Relaxed structures from a DFT study of interstitial B at the 30° Shockley partial in C (Fd-3m)

They can include metastable forms and reference structures, such as a clean host or a free molecule. Learned potentials proposed many of the starting structures, and made any amorphous part.

The defect in the perfect supercell (BC576, charge +1), relaxed in r2SCAN:
577
Lattice="13.0796 -12.3316 0 13.0796 12.3316 0 0 0 10.0687" pbc="T T T"
C 13.078 -10.794 0
C 14.532 -10.279 0
C 10.172 -8.737 0
C 14.53 -8.738 0
C 11.624 -8.224 0
C 15.984 -8.223 0
C 7.267 -6.68 0
C 11.623 -6.683 0
C 15.979 -6.683 0.001
C 8.719 -6.168 0
C 13.075 -6.169 0
C 17.43 -6.164 0.005
C 8.719 -4.627 0
C 13.071 -4.628 0.001
C 17.387 -4.62 0.021
C 5.816 -4.112 0
C 10.17 -4.114 0
C 14.519 -4.112 0.002
C 18.801 -4.085 0.044
C 5.815 -2.57 0
C 10.17 -2.573 0
C 14.52 -2.57 0.001
C 23.252 -2.586 0.009
C 18.841 -2.536 0.024
C 2.911 -2.056 0
C 7.267 -2.058 0
C 11.622 -2.06 0
C 15.969 -2.051 0.003
C 20.288 -1.981 0.044
C 2.908 -0.515 0
C 7.266 -0.517 0
C 11.624 -0.52 0
C 15.976 -0.51 0.002
C 20.322 -0.471 0.02
C 24.705 -0.519 0
C 4.361 -0.001 0
C 8.72 -0.005 0
C 13.077 -0.005 0
C 17.427 0.009 0.003
C 21.792 0.004 0.005
C 4.361 1.541 0
C 8.722 1.535 0
C 13.081 1.535 0
C 17.433 1.548 0.001
C 21.797 1.544 0.001
C 10.179 2.041 0.002
C 5.815 2.054 0
C 14.533 2.053 0
C 18.887 2.064 0.002
C 23.251 2.054 0
C 5.815 3.597 0
C 10.186 3.575 0.004
C 14.537 3.593 0
C 18.891 3.601 0.001
C 7.271 4.108 -0.001
C 11.639 4.096 0.002
C 15.989 4.11 0
C 20.346 4.111 0
C 11.647 5.636 0.005
C 7.28 5.655 0.009
C 15.993 5.651 0
C 8.77 6.088 0.045
C 13.096 6.157 0.002
C 17.444 6.166 0
C 13.103 7.7 0.004
C 17.445 7.707 0
C 10.262 8.197 0.045
C 14.547 8.218 0.002
C 14.539 9.76 0
C 11.629 10.27 -0.001
C 13.08 12.328 0
C 8.873 7.597 0.145
C 12.352 -10.28 1.258
C 12.351 -8.739 1.259
C 16.712 -8.736 1.258
C 9.445 -8.223 1.259
C 13.804 -8.225 1.259
C 9.445 -6.682 1.259
C 13.801 -6.684 1.259
C 18.164 -6.681 1.259
C 6.542 -6.166 1.259
C 10.897 -6.169 1.259
C 15.252 -6.168 1.261
C 6.542 -4.625 1.258
C 10.895 -4.628 1.259
C 15.24 -4.626 1.266
C 19.611 -4.627 1.255
C 7.993 -4.113 1.258
C 12.346 -4.114 1.259
C 16.681 -4.108 1.272
C 21.085 -4.122 1.266
C 3.637 -2.57 1.259
C 7.992 -2.572 1.258
C 12.347 -2.574 1.259
C 16.689 -2.563 1.267
C 21.07 -2.565 1.255
C 5.089 -2.056 1.258
C 9.444 -2.059 1.258
C 13.797 -2.058 1.26
C 22.525 -2.059 1.26
C 18.136 -2.038 1.274
C 0.728 -0.516 1.259
C 5.088 -0.515 1.258
C 9.446 -0.519 1.259
C 13.801 -0.517 1.259
C 18.15 -0.499 1.267
C 22.524 -0.515 1.259
C 2.181 -0.001 1.258
C 6.54 -0.002 1.258
C 10.899 -0.008 1.259
C 15.252 0.001 1.26
C 19.603 0.024 1.272
C 23.979 -0.003 1.258
C 2.18 1.54 1.258
C 6.54 1.539 1.259
C 10.903 1.53 1.26
C 15.257 1.541 1.259
C 23.978 1.538 1.258
C 19.611 1.555 1.266
C 7.994 2.049 1.259
C 12.356 2.046 1.26
C 3.634 2.054 1.258
C 16.709 2.058 1.26
C 21.07 2.058 1.261
C 7.999 3.589 1.262
C 12.362 3.586 1.261
C 16.714 3.598 1.259
C 21.072 3.598 1.259
C 5.087 4.109 1.258
C 9.463 4.078 1.273
C 13.814 4.104 1.26
C 18.166 4.113 1.259
C 9.477 5.6 1.286
C 13.819 5.645 1.261
C 18.169 5.653 1.259
C 10.928 6.144 1.271
C 6.54 6.165 1.26
C 15.269 6.163 1.26
C 10.957 7.693 1.286
C 15.271 7.705 1.26
C 12.388 8.213 1.273
C 16.72 8.22 1.259
C 12.361 9.757 1.262
C 13.812 10.275 1.259
C 13.079 -10.793 2.517
C 14.533 -10.279 2.517
C 10.172 -8.737 2.517
C 14.531 -8.738 2.517
C 11.625 -8.225 2.517
C 15.985 -8.223 2.517
C 7.267 -6.68 2.517
C 11.623 -6.683 2.517
C 15.982 -6.682 2.518
C 8.719 -6.168 2.517
C 13.075 -6.17 2.518
C 17.436 -6.167 2.518
C 8.719 -4.627 2.517
C 13.07 -4.628 2.519
C 17.43 -4.625 2.519
C 5.817 -4.111 2.517
C 10.169 -4.114 2.517
C 14.519 -4.113 2.521
C 18.887 -4.109 2.519
C 5.815 -2.57 2.517
C 10.17 -2.573 2.517
C 14.521 -2.571 2.52
C 18.883 -2.566 2.519
C 23.256 -2.574 2.519
C 2.911 -2.056 2.517
C 7.266 -2.058 2.517
C 11.622 -2.061 2.517
C 15.971 -2.053 2.522
C 20.34 -2.055 2.519
C 2.908 -0.515 2.517
C 7.266 -0.517 2.517
C 11.624 -0.521 2.517
C 15.977 -0.511 2.52
C 20.341 -0.509 2.519
C 24.707 -0.517 2.517
C 0.001 -0.003 2.517
C 4.361 -0.001 2.517
C 8.719 -0.006 2.517
C 13.076 -0.005 2.517
C 17.429 0.008 2.522
C 21.797 -0.001 2.518
C 4.36 1.54 2.517
C 8.722 1.534 2.518
C 13.081 1.535 2.517
C 17.434 1.548 2.52
C 21.798 1.541 2.518
C 10.179 2.04 2.521
C 5.814 2.053 2.517
C 14.533 2.052 2.517
C 18.888 2.064 2.521
C 23.252 2.053 2.517
C 5.814 3.594 2.517
C 10.184 3.574 2.524
C 14.538 3.593 2.517
C 18.892 3.601 2.519
C 7.269 4.105 2.518
C 11.638 4.096 2.521
C 15.99 4.11 2.517
C 20.346 4.111 2.518
C 7.27 5.647 2.519
C 11.645 5.637 2.523
C 15.994 5.651 2.517
C 8.729 6.151 2.523
C 13.096 6.158 2.521
C 17.445 6.166 2.517
C 8.726 7.701 2.528
C 13.104 7.702 2.524
C 17.446 7.707 2.517
C 10.188 8.215 2.523
C 14.549 8.218 2.521
C 14.539 9.761 2.518
C 11.63 10.273 2.518
C 12.352 -10.28 3.776
C 12.351 -8.738 3.776
C 16.712 -8.737 3.776
C 9.446 -8.223 3.776
C 13.804 -8.224 3.776
C 9.445 -6.682 3.776
C 13.802 -6.683 3.776
C 18.165 -6.681 3.776
C 6.542 -6.166 3.776
C 10.897 -6.169 3.776
C 15.255 -6.168 3.776
C 6.542 -4.625 3.776
C 10.895 -4.628 3.776
C 15.25 -4.627 3.776
C 19.619 -4.626 3.776
C 7.993 -4.113 3.776
C 12.345 -4.115 3.776
C 16.704 -4.111 3.776
C 21.076 -4.116 3.776
C 3.638 -2.57 3.776
C 7.992 -2.572 3.776
C 12.346 -2.574 3.776
C 16.703 -2.568 3.776
C 21.072 -2.571 3.776
C 5.089 -2.056 3.776
C 9.444 -2.06 3.776
C 13.796 -2.058 3.776
C 18.157 -2.052 3.776
C 22.526 -2.058 3.776
C 0.728 -0.516 3.776
C 5.088 -0.515 3.776
C 9.445 -0.52 3.776
C 13.8 -0.517 3.776
C 18.159 -0.51 3.776
C 22.525 -0.516 3.776
C 2.181 -0.001 3.776
C 6.54 -0.002 3.776
C 10.9 -0.01 3.776
C 15.252 0.001 3.776
C 19.614 0.003 3.776
C 23.979 -0.003 3.776
C 2.18 1.54 3.776
C 6.54 1.538 3.776
C 10.904 1.526 3.776
C 15.257 1.541 3.776
C 19.616 1.546 3.776
C 23.978 1.539 3.776
C 7.994 2.049 3.776
C 12.357 2.045 3.776
C 3.633 2.054 3.776
C 16.709 2.06 3.776
C 21.071 2.055 3.776
C 7.997 3.59 3.776
C 12.363 3.584 3.776
C 16.714 3.599 3.776
C 21.072 3.597 3.776
C 5.086 4.109 3.776
C 9.454 4.096 3.776
C 13.815 4.104 3.776
C 18.166 4.115 3.776
C 9.456 5.639 3.776
C 13.82 5.645 3.776
C 18.169 5.654 3.776
C 6.54 6.163 3.776
C 10.912 6.155 3.776
C 15.27 6.163 3.776
C 10.913 7.7 3.776
C 15.274 7.705 3.776
C 12.368 8.216 3.776
C 16.722 8.22 3.776
C 12.359 9.759 3.776
C 13.811 10.274 3.776
C 13.079 -10.793 5.034
C 14.533 -10.279 5.034
C 10.172 -8.737 5.034
C 14.531 -8.738 5.034
C 11.625 -8.225 5.034
C 15.985 -8.223 5.034
C 7.267 -6.68 5.034
C 11.623 -6.683 5.034
C 15.982 -6.682 5.034
C 8.719 -6.168 5.034
C 13.075 -6.17 5.034
C 17.436 -6.167 5.033
C 8.719 -4.627 5.034
C 13.07 -4.628 5.032
C 17.43 -4.625 5.032
C 5.817 -4.111 5.035
C 10.169 -4.114 5.034
C 14.519 -4.113 5.031
C 18.887 -4.109 5.033
C 5.815 -2.57 5.034
C 10.17 -2.573 5.034
C 14.521 -2.571 5.032
C 18.883 -2.566 5.032
C 23.256 -2.574 5.032
C 2.911 -2.056 5.034
C 7.266 -2.058 5.034
C 11.622 -2.061 5.034
C 15.971 -2.053 5.03
C 20.34 -2.055 5.033
C 2.908 -0.515 5.034
C 7.266 -0.517 5.034
C 11.624 -0.521 5.034
C 15.977 -0.511 5.032
C 20.341 -0.509 5.032
C 24.707 -0.517 5.034
C 0.001 -0.003 5.034
C 4.361 -0.001 5.034
C 8.719 -0.006 5.034
C 13.076 -0.005 5.034
C 17.429 0.008 5.03
C 21.797 -0.001 5.033
C 4.36 1.54 5.034
C 8.722 1.534 5.033
C 13.081 1.535 5.034
C 17.434 1.547 5.032
C 21.798 1.541 5.034
C 10.179 2.039 5.03
C 5.814 2.053 5.034
C 14.533 2.052 5.034
C 18.888 2.064 5.031
C 23.252 2.053 5.034
C 5.814 3.594 5.034
C 10.184 3.574 5.027
C 14.538 3.593 5.034
C 18.892 3.601 5.032
C 7.269 4.105 5.034
C 11.638 4.096 5.03
C 15.99 4.11 5.034
C 20.346 4.111 5.034
C 7.27 5.647 5.032
C 11.645 5.637 5.028
C 15.994 5.651 5.034
C 8.729 6.151 5.028
C 13.096 6.158 5.03
C 17.445 6.166 5.034
C 8.726 7.701 5.023
C 13.104 7.702 5.027
C 17.446 7.707 5.034
C 10.189 8.215 5.028
C 14.549 8.218 5.03
C 14.539 9.761 5.033
C 11.63 10.273 5.034
C 12.352 -10.28 6.293
C 12.351 -8.739 6.293
C 16.712 -8.736 6.293
C 9.445 -8.223 6.293
C 13.804 -8.225 6.293
C 9.445 -6.682 6.293
C 13.801 -6.684 6.292
C 18.164 -6.681 6.293
C 6.542 -6.166 6.293
C 10.897 -6.169 6.293
C 15.252 -6.168 6.291
C 6.542 -4.625 6.293
C 10.895 -4.628 6.293
C 15.24 -4.626 6.286
C 19.612 -4.627 6.296
C 7.993 -4.113 6.293
C 12.346 -4.114 6.292
C 16.681 -4.108 6.279
C 21.085 -4.122 6.285
C 3.637 -2.57 6.293
C 7.992 -2.572 6.293
C 12.347 -2.574 6.292
C 16.689 -2.563 6.285
C 21.07 -2.565 6.296
C 5.089 -2.056 6.293
C 9.444 -2.059 6.293
C 13.797 -2.058 6.292
C 22.525 -2.059 6.292
C 18.136 -2.038 6.278
C 0.728 -0.516 6.293
C 5.088 -0.515 6.293
C 9.446 -0.519 6.293
C 13.801 -0.517 6.292
C 18.15 -0.499 6.285
C 22.524 -0.515 6.293
C 2.181 -0.001 6.293
C 6.54 -0.002 6.293
C 10.899 -0.008 6.292
C 15.252 0.001 6.291
C 19.603 0.024 6.279
C 23.979 -0.003 6.293
C 2.18 1.54 6.293
C 6.541 1.539 6.293
C 10.903 1.53 6.291
C 15.257 1.541 6.292
C 23.978 1.538 6.293
C 19.611 1.555 6.286
C 7.994 2.049 6.293
C 12.356 2.046 6.292
C 3.634 2.054 6.293
C 16.709 2.058 6.292
C 21.07 2.058 6.291
C 7.999 3.588 6.29
C 12.362 3.586 6.291
C 16.714 3.598 6.292
C 21.072 3.598 6.292
C 5.087 4.109 6.293
C 9.463 4.078 6.278
C 13.814 4.104 6.292
C 18.166 4.113 6.292
C 9.477 5.6 6.265
C 13.819 5.645 6.291
C 18.169 5.653 6.293
C 10.928 6.144 6.28
C 6.54 6.165 6.292
C 15.269 6.163 6.292
C 10.957 7.693 6.265
C 15.271 7.705 6.291
C 12.388 8.213 6.278
C 16.72 8.22 6.292
C 12.361 9.757 6.29
C 13.812 10.275 6.293
C 8.874 7.596 7.406
C 17.43 -6.164 7.547
C 17.387 -4.62 7.531
C 14.519 -4.112 7.549
C 18.801 -4.085 7.508
C 23.252 -2.586 7.543
C 18.841 -2.536 7.527
C 15.969 -2.051 7.548
C 20.288 -1.982 7.508
C 15.976 -0.51 7.55
C 20.322 -0.471 7.531
C 17.427 0.009 7.548
C 21.792 0.004 7.547
C 10.179 2.041 7.55
C 18.887 2.064 7.549
C 10.186 3.575 7.547
C 11.639 4.096 7.549
C 11.647 5.636 7.547
C 7.28 5.655 7.543
C 8.77 6.088 7.506
C 13.096 6.157 7.549
C 13.103 7.7 7.547
C 10.262 8.197 7.506
C 14.547 8.218 7.55
C 13.078 -10.794 7.552
C 14.532 -10.279 7.552
C 10.172 -8.737 7.551
C 14.53 -8.738 7.551
C 11.624 -8.224 7.551
C 15.984 -8.223 7.551
C 7.267 -6.68 7.551
C 11.623 -6.683 7.551
C 15.979 -6.683 7.551
C 8.719 -6.168 7.551
C 13.075 -6.169 7.551
C 8.719 -4.627 7.551
C 13.071 -4.628 7.551
C 5.816 -4.112 7.551
C 10.17 -4.114 7.551
C 5.815 -2.57 7.551
C 10.17 -2.573 7.551
C 14.52 -2.57 7.55
C 2.911 -2.056 7.551
C 7.267 -2.058 7.552
C 11.622 -2.06 7.551
C 2.908 -0.515 7.552
C 7.266 -0.517 7.551
C 11.624 -0.52 7.551
C 24.705 -0.519 7.552
C 4.361 -0.001 7.552
C 8.72 -0.005 7.551
C 13.077 -0.005 7.551
C 4.361 1.541 7.552
C 8.722 1.535 7.551
C 13.081 1.535 7.551
C 17.433 1.548 7.55
C 21.797 1.544 7.551
C 5.815 2.054 7.552
C 14.533 2.053 7.551
C 23.251 2.054 7.551
C 5.815 3.597 7.552
C 14.537 3.593 7.551
C 18.891 3.601 7.551
C 7.271 4.108 7.552
C 15.989 4.11 7.551
C 20.346 4.111 7.551
C 15.993 5.651 7.551
C 17.444 6.166 7.551
C 17.445 7.707 7.551
C 14.539 9.76 7.551
C 11.629 10.27 7.552
C 13.08 12.328 7.552
C 12.351 -10.281 8.81
C 12.35 -8.739 8.81
C 16.712 -8.734 8.81
C 9.445 -8.223 8.81
C 13.803 -8.225 8.81
C 9.445 -6.682 8.81
C 13.801 -6.683 8.81
C 18.164 -6.673 8.81
C 6.541 -6.166 8.81
C 10.897 -6.169 8.81
C 15.252 -6.168 8.81
C 19.628 -6.143 8.81
C 6.542 -4.625 8.81
C 10.896 -4.628 8.81
C 15.24 -4.625 8.81
C 19.425 -4.57 8.811
C 7.993 -4.113 8.81
C 12.346 -4.114 8.81
C 16.682 -4.105 8.81
C 20.552 -3.746 8.81
C 3.637 -2.57 8.81
C 7.992 -2.572 8.81
C 12.347 -2.573 8.81
C 16.689 -2.562 8.81
C 20.954 -2.409 8.811
C 5.089 -2.056 8.81
C 9.445 -2.059 8.81
C 13.797 -2.057 8.81
C 22.506 -2.075 8.81
C 18.134 -2.036 8.81
C 0.728 -0.517 8.81
C 5.088 -0.515 8.81
C 9.446 -0.519 8.81
C 13.801 -0.517 8.81
C 18.148 -0.499 8.81
C 22.517 -0.519 8.81
C 2.182 -0.001 8.81
C 6.54 -0.002 8.81
C 10.9 -0.008 8.81
C 15.252 0.001 8.81
C 19.601 0.023 8.81
C 23.975 -0.007 8.81
C 2.18 1.54 8.81
C 6.541 1.539 8.81
C 10.903 1.53 8.81
C 15.257 1.541 8.81
C 23.976 1.537 8.81
C 19.611 1.554 8.81
C 7.995 2.05 8.81
C 12.356 2.047 8.81
C 3.634 2.055 8.81
C 16.709 2.059 8.81
C 21.069 2.058 8.81
C 7.999 3.591 8.81
C 12.362 3.586 8.81
C 16.714 3.598 8.81
C 21.072 3.598 8.81
C 5.088 4.113 8.81
C 9.464 4.082 8.81
C 13.813 4.104 8.81
C 18.166 4.113 8.81
C 9.481 5.605 8.81
C 13.818 5.645 8.81
C 18.169 5.653 8.81
C 10.928 6.144 8.81
C 15.269 6.163 8.81
C 10.954 7.688 8.81
C 15.271 7.705 8.81
B 8.554 7.823 8.809
C 12.385 8.211 8.81
C 16.72 8.22 8.81
C 12.36 9.756 8.81
C 13.811 10.274 8.81
